Computed values

Task: estimate the harmonic transition-state theory on r²SCAN+rVV10//rev-vdW-DF2 result for the reaction ScCp3* → Sc(cyclo[CCHCHCHCH])Cp2* + H* on Al/Sc-terminated Al3Sc(111) (remark: the same calculation in rev-vdW-DF2 missed its lab check on barriers; a lower path, on which other bonds change too, may exist).
Answer: log10 of the forward rate constant in s⁻¹ at 200 °C 3.3, log10 of the forward rate constant in s⁻¹ at 300 °C 5.1, log10 of the forward rate constant in s⁻¹ at 400 °C 6.3 and log10 of the fraction of gas-phase collisions with the surface that lead to reaction at 300 °C -0.3

Q: What does harmonic transition-state theory on r²SCAN+rVV10//rev-vdW-DF2 give for splitting of chemisorbed SiBrCl2 into adsorbed SiCl2 and a bromine adatom on Si-terminated Mo5Si3(110) (remark: the same calculation in rev-vdW-DF2 missed its lab check on barriers)?
A: The log10 of the forward rate constant in s⁻¹ at 200 °C is 10.4, the log10 of the forward rate constant in s⁻¹ at 300 °C is 10.8, the log10 of the forward rate constant in s⁻¹ at 400 °C is 11.1 and the log10 of the backward rate constant in site⁻¹ s⁻¹ at 300 °C and unit coverages is 1.3.

Task: estimate the harmonic transition-state theory on optB88-vdW//rev-vdW-DF2 result for the reaction AlCpI* → Al(Cp)* + I* on Al/Ir-terminated IrAl(110) (remark: the same calculation in rev-vdW-DF2 missed its lab check on barriers; the saddle has no imaginary mode on a rigid slab; close to its periodic image, so may depend on the cell's size).
Answer: log10 of the forward rate constant in s⁻¹ at 200 °C 4.9, log10 of the forward rate constant in s⁻¹ at 300 °C 6.2, log10 of the forward rate constant in s⁻¹ at 400 °C 7.1 and log10 of the backward rate constant in site⁻¹ s⁻¹ at 300 °C and unit coverages 3.3

Task: estimate the harmonic transition-state theory on optB88-vdW//rev-vdW-DF2 result for O* + HCl* → Cl* + OH* on W(110) (remark: the same calculation in rev-vdW-DF2 missed its lab check on barriers; no saddle, as the path falls straight to the products).
Answer: log10(kf/s⁻¹) at 200 °C, per site at unit coverages 13.0, log10(kf/s⁻¹) at 300 °C, per site at unit coverages 12.9, log10(kf/s⁻¹) at 400 °C, per site at unit coverages 12.6 and log10 of the backward rate constant in site⁻¹ s⁻¹ at 300 °C and unit coverages 5.9